DFT results

At the HSE06 level, InGa<sub>3</sub>PSb<sub>2</sub>As (Pmm2) (-1% [001] uniaxial strain) shows a maximum first-shell bond length around phosphorus of 2.563 Å and a mean transverse strain ε<sub>trans</sub> of 0.317 %.
At the r²SCAN level, CdSnPAs (I2<sub>1</sub>2<sub>1</sub>2<sub>1</sub>) (biaxial ε<sub>∥</sub> = -1%, (100) plane) shows a maximum first-shell bond length around phosphorus of 2.574 Å and a relative change in the (100) interplanar spacing of 1.138 %.
According to r²SCAN, In<sub>3</sub>GaAlP<sub>5</sub> (Cm) (under an applied pressure of 2 GPa) has a maximum first-shell bond length around phosphorus of 2.547 Å and a change in cell volume of -2.471 %.
At the r²SCAN level, Ba<sub>2</sub>Zn<sub>4</sub>Bi<sub>3</sub>P (C222) (biaxial ε<sub>∥</sub> = -1.5%, (001) plane) shows a maximum first-shell bond length around phosphorus of 2.572 Å and a relative change in the (001) interplanar spacing of 0.745 %.
At the r²SCAN level, ordered AlP<sub>0.5</sub>As<sub>0.5</sub> (Pmc2<sub>1</sub>) shows a maximum first-shell bond length around phosphorus of 2.383 Å.
According to r²SCAN, B<sub>3</sub>NP<sub>2</sub> (Imm2) has a maximum first-shell bond length around phosphorus of 1.970 Å.
According to r²SCAN, GaAl<sub>3</sub>N<sub>3</sub>P (Cm) (biaxial ε<sub>∥</sub> = +3%, (010) plane) has a maximum first-shell bond length around phosphorus of 2.287 Å and a relative change in the (010) interplanar spacing of -1.735 %.
According to HSE06, KAu2PSe4 (I222) (at 4.5 GPa) has a maximum first-shell bond length around phosphorus of 2.209 Å and a change in cell volume of -17.68 %.
According to PBEsol, B<sub>3</sub>N<sub>2</sub>P (Imm2) (biaxial ε<sub>∥</sub> = +3.6%, (100) plane) has a maximum first-shell bond length around phosphorus of 1.978 Å and a relative change in the (100) interplanar spacing of -0.873 %.
According to r²SCAN, ordered NbAs<sub>0.25</sub>P<sub>0.75</sub> (Pmm2) (biaxial ε<sub>∥</sub> = -3%, (001) plane) has a maximum first-shell bond length around phosphorus of 2.531 Å and a relative change in the (001) interplanar spacing of 3.060 %.
According to r²SCAN, InGa2P3 (Cmc21) has a maximum first-shell bond length around phosphorus of 2.554 Å.
At the r²SCAN level, monoclinic NiP2 (C2/c) (+3% biaxial strain in the (010) plane) shows a maximum first-shell bond length around phosphorus of 2.251 Å and a relative change in the (010) interplanar spacing of -1.061 %.
At the r²SCAN level, Be<sub>2</sub>PN<sub>3</sub> (Cmc2<sub>1</sub>) (under an applied pressure of 5 GPa) shows a maximum first-shell bond length around phosphorus of 1.693 Å and a change in cell volume of -2.056 %.
According to r²SCAN, PNO (I212121) (-0.8% uniaxial strain along [100]) has a maximum first-shell bond length around phosphorus of 1.595 Å and a mean transverse strain ε<sub>trans</sub> of 0.028 %.
At the r²SCAN level, In<sub>2</sub>Al<sub>2</sub>N<sub>3</sub>P (Cm) (+0.5% [001] uniaxial strain) shows a maximum first-shell bond length around phosphorus of 2.409 Å and a mean transverse strain ε<sub>trans</sub> of -0.143 %.
At the r²SCAN level, Ga<sub>2</sub>BP<sub>3</sub> (Cmc2<sub>1</sub>) (-1.5% [010] uniaxial strain) shows a maximum first-shell bond length around phosphorus of 2.052 Å and a mean transverse strain ε<sub>trans</sub> of 0.266 %.